bixbyite In2O3, Gd-on-In substitution, Wyckoff position 24d, 6 O neighbors, mean distance 2.19 Å, chemical potentials referenced to the elemental phases (Δμ_i = 0) | HSE06 (remark: the guest's 4f shell is frozen; not checked against measurements) | formation energy (E_F = E_g/2) -4.50 eV | stable charge state q at midgap E_F 0.00 e | formation energy at the VBM for charge state 0 -4.50 eV
ZrO2 (P42/nmc), interstitial F, with the pure elements as reservoirs | HSE06 (remark: a lower state may be missing; not checked against measurements) | formation energy (E_F = E_g/2) -1.22 eV | stable charge state q at midgap E_F -1 e | formation energy at the VBM for charge state +3 -5.89 eV | formation energy at the VBM for charge state +1 -2.63 eV | formation energy at the VBM for charge state -1 1.65 eV
LiNbO3-type LiTaO3, Al-on-Ta substitution, using elemental reference phases for the atomic chemical potentials | HSE06 (remark: a hybrid suits this metal reservoir poorly; not checked against measurements) | formation energy (E_F = E_g/2) 2.93 eV | stable charge state q at midgap E_F -2 e | formation energy at the VBM for charge state -2 8.41 eV
cubic SrTiO3, Na-on-Ti substitution, using elemental reference phases for the atomic chemical potentials | r2SCAN with HSE06 band edges (remark: not checked against measurements) | formation energy (E_F = E_g/2) 8.21 eV | stable charge state q at midgap E_F -3 e